Calculated properties

r2SCAN+rVV10 predicts that the band of the bend of OH bonded to Si (mixed with the Si-O stretch of OH bonded to Si; motion of the slab's own bonds; the 3rd highest in wavenumber of 3 such; one mode per cell) at the reacting site after the step Hf-O-H* + ZnEt2 → Hf-O-ZnEt* + C2H6 (earlier: HfCl4 binds at O-H and loses Cl as HCl, then H2O replaces the grafted group's Cl with OH, releasing HCl (three times)) on Q³ α-cristobalite SiO<sub>2</sub>(101) surface (4.9 SiOH nm⁻²) (cell area 1.6 nm²) (remark: not checked against measurements; the product may have lower forms) has an IR intensity per cell with the field normal to the surface of 56 km/mol.

DFT-PBEsol gives the band of the rock of SiH3 bonded to Si (2 modes per cell) at the reacting site after the step Si2H6(g) → SiH3* + SiH3* (at the two atoms of one dimer (bare Si and bare Ge)) on Si(001)-(2×1) slab with the remaining surface sites passivated by hydrogen (cell area 2.4 nm²) (remark: not checked against measurements; the product may have lower forms) an IR intensity per cell with the field normal to the surface of 0.9 km/mol.

DFT-PBEsol predicts that the band of the rock of NH2 bonded to two Si (one mode per cell) at the reacting site after the step N-H* + MoF6 → N-MoF5* + HF on β-Si3N4(0001) with 6.0 NH2 and 6.0 NH per nm² (1.5 nm² cell) (remark: not checked against measurements; other bonds also changed, which the equation doesn't show; the product may have lower forms) has an IR intensity per cell with the field normal to the surface of 4.7 km/mol.